DFT results

## Magnéli phase V5O9 [P-1]
RPBE//rev-vdW-DF2 results
remark: not checked against measurements; open d shells are described poorly without a U
harmonic free energy of formation at 200 °C (from solid V and O2 gas at 1 bar): -1.871 eV/atom
harmonic free energy of formation at 300 °C (from solid V and O2 gas at 1 bar): -1.810 eV/atom
harmonic free energy of formation at 400 °C (from solid V and O2 gas at 1 bar): -1.751 eV/atom

## AlSc2 [P6_3/mmc, no. 194]
r2SCAN+rVV10//rev-vdW-DF2 results
remark: not checked against measurements; counts from a magnetic state of an element, which rev-vdW-DF2 finds nonmagnetic
harmonic free energy of formation at 200 °C: -0.386 eV/atom
harmonic free energy of formation at 300 °C: -0.385 eV/atom
harmonic free energy of formation at 400 °C: -0.383 eV/atom

## cubic Laves phase Zn2Zr
optB88-vdW//rev-vdW-DF2 results
remark: not checked against measurements
harmonic free energy of formation at 200 °C: -0.267 eV/atom
harmonic free energy of formation at 300 °C: -0.261 eV/atom
harmonic free energy of formation at 400 °C: -0.255 eV/atom

## Pd9Si2 [Pnma, no. 62]
r2SCAN+rVV10//rev-vdW-DF2 results
remark: not checked against measurements; counts from a falsely ferromagnetic state of an element
harmonic free energy of formation at 200 °C: -0.463 eV/atom
harmonic free energy of formation at 300 °C: -0.465 eV/atom
harmonic free energy of formation at 400 °C: -0.467 eV/atom

## Rh5Si3 [Pbam, no. 55]
rev-vdW-DF2 results
remark: not checked against measurements
harmonic free energy of formation at 200 °C: -0.731 eV/atom
harmonic free energy of formation at 300 °C: -0.734 eV/atom
harmonic free energy of formation at 400 °C: -0.736 eV/atom

## Pt8Al21 [I41/a]
rev-vdW-DF2 results
remark: not checked against measurements
harmonic free energy of formation at 200 °C: -0.740 eV/atom
harmonic free energy of formation at 300 °C: -0.736 eV/atom
harmonic free energy of formation at 400 °C: -0.733 eV/atom

## Nb5P3 [Pnma]
optB88-vdW//rev-vdW-DF2 results
remark: not checked against measurements
harmonic free energy of formation at 200 °C (from solid Nb and black phosphorus): -0.834 eV/atom
harmonic free energy of formation at 300 °C (from solid Nb and black phosphorus): -0.827 eV/atom
harmonic free energy of formation at 400 °C (from solid Nb and black phosphorus): -0.821 eV/atom

## B6C [Cmcm, no. 63]
rev-vdW-DF2 results
remark: not checked against measurements
harmonic free energy of formation at 200 °C: -0.042 eV/atom
harmonic free energy of formation at 300 °C: -0.042 eV/atom
harmonic free energy of formation at 400 °C: -0.043 eV/atom

## Hf5Al3 [P63/mcm]
RPBE//rev-vdW-DF2 results
remark: not checked against measurements; has imaginary modes
harmonic free energy of formation at 200 °C: -0.294 eV/atom
harmonic free energy of formation at 300 °C: -0.293 eV/atom
harmonic free energy of formation at 400 °C: -0.292 eV/atom

## MoF3 [R-3c, no. 167]
rev-vdW-DF2 results
remark: not checked against measurements; has imaginary modes; open d shells are described poorly without a U
harmonic free energy of formation at 200 °C (from solid Mo and F2 gas at 1 bar): -1.981 eV/atom
harmonic free energy of formation at 300 °C (from solid Mo and F2 gas at 1 bar): -1.924 eV/atom
harmonic free energy of formation at 400 °C (from solid Mo and F2 gas at 1 bar): -1.867 eV/atom

## C49 HfSi2
r2SCAN+rVV10//rev-vdW-DF2 results
remark: not checked against measurements
harmonic free energy of formation at 200 °C: -0.582 eV/atom
harmonic free energy of formation at 300 °C: -0.580 eV/atom
harmonic free energy of formation at 400 °C: -0.578 eV/atom

## RuB2 [Pmmn]
RPBE//rev-vdW-DF2 results
remark: not checked against measurements; has imaginary modes
harmonic free energy of formation at 200 °C: -0.304 eV/atom
harmonic free energy of formation at 300 °C: -0.305 eV/atom
harmonic free energy of formation at 400 °C: -0.307 eV/atom

## W17O47 [P2/m, no. 10]
RPBE//rev-vdW-DF2 results
remark: not checked against measurements; its phonons are doubtful; open d shells are described poorly without a U
harmonic free energy of formation at 200 °C (from solid W and O2 gas at 1 bar): -1.657 eV/atom
harmonic free energy of formation at 300 °C (from solid W and O2 gas at 1 bar): -1.591 eV/atom
harmonic free energy of formation at 400 °C (from solid W and O2 gas at 1 bar): -1.525 eV/atom

## ε-Cu15Si4
r2SCAN+rVV10//rev-vdW-DF2 results
remark: not checked against measurements
harmonic free energy of formation at 200 °C: -0.106 eV/atom
harmonic free energy of formation at 300 °C: -0.110 eV/atom
harmonic free energy of formation at 400 °C: -0.113 eV/atom

## V2B3 [Cmcm, no. 63]
RPBE//rev-vdW-DF2 results
remark: not checked against measurements
harmonic free energy of formation at 200 °C: -0.768 eV/atom
harmonic free energy of formation at 300 °C: -0.763 eV/atom
harmonic free energy of formation at 400 °C: -0.758 eV/atom

## fluorite-type ScH2 [Fm-3m, no. 225]
optB88-vdW//rev-vdW-DF2 results
remark: not checked against measurements
harmonic free energy of formation at 200 °C (from solid Sc and H2 gas at 1 bar): -0.502 eV/atom
harmonic free energy of formation at 300 °C (from solid Sc and H2 gas at 1 bar): -0.452 eV/atom
harmonic free energy of formation at 400 °C (from solid Sc and H2 gas at 1 bar): -0.403 eV/atom

## rutile RuO2
r2SCAN+rVV10//rev-vdW-DF2 results
remark: not checked against measurements; open d shells are described poorly without a U
harmonic free energy of formation at 200 °C (from solid Ru and O2 gas at 1 bar): -0.925 eV/atom
harmonic free energy of formation at 300 °C (from solid Ru and O2 gas at 1 bar): -0.861 eV/atom
harmonic free energy of formation at 400 °C (from solid Ru and O2 gas at 1 bar): -0.799 eV/atom

## corundum V2O3
r2SCAN+rVV10//rev-vdW-DF2 results
remark: not checked against measurements; open d shells are described poorly without a U; a lower electronic state may exist
harmonic free energy of formation at 200 °C (from solid V and O2 gas at 1 bar): -2.383 eV/atom
harmonic free energy of formation at 300 °C (from solid V and O2 gas at 1 bar): -2.323 eV/atom
harmonic free energy of formation at 400 °C (from solid V and O2 gas at 1 bar): -2.264 eV/atom

## RuBr3 [P6_3/mcm, no. 193]
r2SCAN+rVV10//rev-vdW-DF2 results
remark: not checked against measurements; has imaginary modes; open d shells are described poorly without a U
harmonic free energy of formation at 200 °C (from solid Ru and Br2 gas at 1 bar): -0.329 eV/atom
harmonic free energy of formation at 300 °C (from solid Ru and Br2 gas at 1 bar): -0.269 eV/atom
harmonic free energy of formation at 400 °C (from solid Ru and Br2 gas at 1 bar): -0.210 eV/atom

## Cu3N [Pm-3m]
rev-vdW-DF2 results
remark: not checked against measurements
harmonic free energy of formation at 200 °C (from solid Cu and N2 gas at 1 bar): 0.349 eV/atom
harmonic free energy of formation at 300 °C (from solid Cu and N2 gas at 1 bar): 0.366 eV/atom
harmonic free energy of formation at 400 °C (from solid Cu and N2 gas at 1 bar): 0.384 eV/atom

## Nb3B4 [Immm]
RPBE//rev-vdW-DF2 results
remark: not checked against measurements
harmonic free energy of formation at 200 °C: -0.777 eV/atom
harmonic free energy of formation at 300 °C: -0.773 eV/atom
harmonic free energy of formation at 400 °C: -0.769 eV/atom

## Mo8O23 [P2/c, no. 13]
optB88-vdW//rev-vdW-DF2 results
remark: not checked against measurements; its phonons are doubtful
harmonic free energy of formation at 200 °C (from solid Mo and O2 gas at 1 bar): -1.827 eV/atom
harmonic free energy of formation at 300 °C (from solid Mo and O2 gas at 1 bar): -1.762 eV/atom
harmonic free energy of formation at 400 °C (from solid Mo and O2 gas at 1 bar): -1.698 eV/atom

## RhI3 [C2/m, no. 12]
r2SCAN+rVV10//rev-vdW-DF2 results
remark: not checked against measurements
harmonic free energy of formation at 200 °C (from solid Rh and I2 gas at 1 bar): -0.341 eV/atom
harmonic free energy of formation at 300 °C (from solid Rh and I2 gas at 1 bar): -0.279 eV/atom
harmonic free energy of formation at 400 °C (from solid Rh and I2 gas at 1 bar): -0.218 eV/atom

## Ni31Si12 [P321]
optB88-vdW//rev-vdW-DF2 results
remark: not checked against measurements
harmonic free energy of formation at 200 °C: -0.430 eV/atom
harmonic free energy of formation at 300 °C: -0.432 eV/atom
harmonic free energy of formation at 400 °C: -0.434 eV/atom